Simulation summary

- ordered Hf$_{0.75}$Zr$_{0.25}$O$_{2}$ (P$\bar{4}$m2), (001) biaxial strain, ε = -1.2%: PET-OMAD-S (machine-learned potential) energy relative to the unstrained structure 5.664 meV atom⁻¹, mean biaxial stress (tension positive) -7.053 GPa
- Lu4Ti3O12 (R-3), -3% biaxial strain in the (0001) plane, other dimensions held: SevenNet-0+D3(BJ) (machine-learned potential) energy relative to the unstrained structure 33.75 meV atom⁻¹, mean biaxial stress (tension positive) -17.48 GPa
- cubic calcium fluoride, under +4.5% shear between [001] and [110]: SevenNet-l3i5 (machine-learned potential) energy relative to the unstrained structure 2.494 meV atom⁻¹, τ$_{shear}$ 1.272 GPa
- S1 Sn3 Te2 (P$\bar{3}$m1), -2% axial strain in the [0001] direction: PBEsol energy relative to the unstrained structure 1.599 meV atom⁻¹, σ (uniaxial, tension positive) -0.885 GPa